Simulation summary

harmonic transition-state theory on RPBE//rev-vdW-DF2 run on reaction Ru(acac)2(CO)2* → Ru(acac)2(CO)* + CO* on Ru(0001) precovered with 1.9 acac per nm², 1.59 nm² cell, acac: acetylacetonate (remark: the saddle has no imaginary mode on a rigid slab; may be too fast, as any rise to the separated fragments isn't counted; the reactant is unbound in this method, so this means little) finished: log10 k_fwd (s⁻¹) at 200 °C = 7.1, log10 k_fwd (s⁻¹) at 300 °C = 8.1, log10 k_fwd (s⁻¹) at 400 °C = 8.7
harmonic transition-state theory on r2SCAN+rVV10//rev-vdW-DF2 run on bond scission of adsorbed CHNH that gives HCN* and H* on molybdenum (321) (remark: the same calculation in rev-vdW-DF2 missed its lab check on barriers) finished: log10 k_fwd (s⁻¹) at 200 °C = 1.7, log10 k_fwd (s⁻¹) at 300 °C = 3.7, log10 k_fwd (s⁻¹) at 400 °C = 5.1, base-10 logarithm of the per-site reverse rate constant in s⁻¹ at 300 °C and unit coverages = -5.0